Within r2SCAN meta-GGA, InGa6P4As3 (space group R3m) is found to have a formation energy from the elements of -0.46 eV atom⁻¹.

Within SevenNet-0 (machine-learned potential), In6AlPSb6 (space group Imm2) is found to have a Hill-averaged shear modulus GH of 12.66 GPa, an isotropic Young's modulus in the Voigt–Reuss–Hill (VRH) scheme of 34.33 GPa, a Poisson's ratio νH in the Hill approximation of 0.356, a HV (empirical estimate) of 1.912 GPa, a longitudinal sound speed in the polycrystalline material of 3.307 km s⁻¹ and a transverse elastic wave velocity in the polycrystal of 1.564 km s⁻¹.

KFeSe2 (space group C2/c) (+0.75% biaxial strain in the (001) plane) was studied in DFT (PBEsol), where its magnetization M equals 0.00 μB per atom.

Ti2ZrBaO7 (space group C2) was studied in optB88-vdW, where its average electron effective mass equals 2.23 mₑ.